{"compound": "trigonal BaSrPt (11-20) surface", "space_group": "No. 156", "system": "t_film = 4.4 Å", "method": "r2SCAN", "⟨dNN⟩ [Å]": 2.888, "film thickness (nucleus to nucleus) [Å]": 2.602, "separation of the closest pair of atoms [Å]": 2.876}
{"compound": "FeZn2", "space_group": "Cmcm", "system": "(001) surface, 4.2 Å film", "method": "PBEsol", "net magnetic moment μ [μB per atom]": 0.72}
{"compound": "CuTaVO6", "space_group": "P1", "method": "PBEsol", "remark": "not the ground state; doubtful", "maximum local spin moment [μ_B]": 0.571}
{"compound": "Sn7Ge7Si2", "space_group": "P3m1", "system": "neutral Ge vacancy (site 3 of 7), 48-atom cell", "method": "PBEsol", "remark": "doubtful", "total magnetization of the cell [μ_B]": 0.429, "maximum local spin moment [μ_B]": 0.042}
{"compound": "trigonal Cd4HgZn3Se8", "space_group": "No. 156", "system": "S dopant on a Se site (S_Se) (site 4 of 8), 1 in every 24 substituted", "method": "r2SCAN", "cell parameter a [Å]": 4.194, "unit cell dimension c [Å]": 27.77, "mean dopant–neighbour distance over the 4 closest atoms [Å]": 2.487, "per-atom volume change ΔV/V0 [%]": -0.546}
{"compound": "hexagonal PdIn", "space_group": "No. 191", "system": "neutral Pd self-interstitial (Pd_i), In-rich environment, 36 atoms per supercell", "method": "r2SCAN", "E_form [eV]": 0.98}
{"compound": "SrGeN2", "space_group": "P21/c", "system": "(001) surface, 7.9 Å film", "method": "LDA", "ionization potential (IP) [eV]": 3.55}
{"compound": "rhombohedral CuInSn (11-20) surface", "space_group": "No. 166", "system": "t_film = 4.5 Å", "method": "vdW-DF-cx", "remark": "doubtful", "near-Fermi-level density of states (DOS, window half-width ≈ 0.2 eV) [states/eV per atom]": 0.435}